First-principles data

According to r²SCAN+rVV10, the Ni(001)–Pd$_{2}$Si(11$\bar{2}$1) (Fe2P structure) interface (remark: this method failed its lab check) has a work of separation (WoS) of 4.00 J/m^2, a work of adhesion W$_{ad}$ (at most 2γ_metal) of 4.00 J/m^2 and a contact angle (CA) of 68 degrees.
According to r²SCAN+rVV10, RuO$_{2}$(110) (P4$_{2}$/mnm) grown on Na$_{2}$S$_{5}$(110) (Pnma) (remark: this method failed a lab check: work of separation) has a work of interfacial separation of 0.88 J/m^2.
At the r²SCAN+rVV10 level, PrOBr(001) (P4/nmm) grown on AlAs(100) (F$\bar{4}$3m) shows a work of interfacial separation of 0.43 J/m^2, a shortest distance across the interface of 2.84 angstrom and an interface dipole Δ of -0.89 eV.
According to r²SCAN+rVV10, Cmcm NiB(010) on P42/mnm MgF2(100) (remark: this method failed a lab check: work of separation) has a work of interfacial separation of 0.49 J/m^2.
At the r²SCAN+rVV10 level, V$_{3}$Sn(100) (Pm$\bar{3}$n) grown on SrZrN$_{2}$(10$\bar{1}$4) (R$\bar{3}$m) (remark: this method failed a lab check: work of separation) shows a work of interfacial separation of 1.94 J/m^2.
At the r²SCAN+rVV10 level, the Ir(111)–O-terminated PtCoO$_{2}$(0001) (delafossite structure) interface shows a work of separation (WoS) of 3.10 J/m^2, a work of adhesion W$_{ad}$ (at most 2γ_metal) of 3.10 J/m^2, a contact angle (CA) of 86 degrees and an interface spacing of 2.01 angstrom.
At the r²SCAN+rVV10 level, F-43m ZnS(110) on Pmc21 AlGaN2(100) [wurtzite (11-20)] shows a work of interfacial separation of 0.93 J/m^2, a shortest distance across the interface of 1.96 angstrom and an interface dipole Δ of 0.39 eV.
According to r²SCAN+rVV10, Ia-3 Dy2O3(110) on Pm-3m LaAlO3(110) has a work of interfacial separation of 1.68 J/m^2, a shortest distance across the interface of 2.19 angstrom and an interface dipole Δ of -1.10 eV.
According to r²SCAN+rVV10, ZrSe$_{3}$(001) (P2$_{1}$/m) grown on CuScO$_{2}$(11$\bar{2}$0) (P6$_{3}$/mmc) has a work of interfacial separation of 0.46 J/m^2, a shortest distance across the interface of 2.93 angstrom and an interface dipole Δ of 0.39 eV.
According to r²SCAN+rVV10, LaBi(100) (Fm$\bar{3}$m) grown on WS$_{2}$(0001) (P6$_{3}$/mmc) (remark: this method failed a lab check: work of separation) has a work of interfacial separation of 0.45 J/m^2.
At the r²SCAN+rVV10 level, Ca(100) (Fm$\bar{3}$m) grown on LaCuOS(102) (P4/nmm) (remark: this method failed a lab check: work of separation) shows a work of interfacial separation of 1.23 J/m^2.
At the r²SCAN+rVV10 level, Hf$_{3}$Si$_{2}$(100) (P4/mbm) grown on CdS(11$\bar{2}$0) (P6$_{3}$mc) (remark: this method failed a lab check: work of separation) shows a work of interfacial separation of 2.29 J/m^2.
According to r²SCAN+rVV10, GeTe(11$\bar{2}$0) (R3m) grown on HgI$_{2}$(001) (P4$_{2}$/nmc) has a work of interfacial separation of 0.29 J/m^2, a shortest distance across the interface of 3.56 angstrom and an interface dipole Δ of 0.00 eV.
At the r²SCAN+rVV10 level, the W(110)–NbN(001) (rock salt structure) interface shows a work of separation (WoS) of 3.48 J/m^2, a work of adhesion W$_{ad}$ (at most 2γ_metal) of 3.48 J/m^2, a contact angle (CA) of 96 degrees and an interface spacing of 2.13 angstrom.
According to r²SCAN+rVV10, KHgF$_{3}$(100) (Pm$\bar{3}$m) grown on Sr$_{3}$Ti$_{2}$O$_{7}$(001) (I4/mmm) has a work of interfacial separation of 1.41 J/m^2, a shortest distance across the interface of 2.10 angstrom and an interface dipole Δ of 1.55 eV.
At the r²SCAN+rVV10 level, Fm-3m ErSb(100) on Fm-3m SrPo(100) (remark: this method failed a lab check: work of separation) shows a work of interfacial separation of 0.45 J/m^2.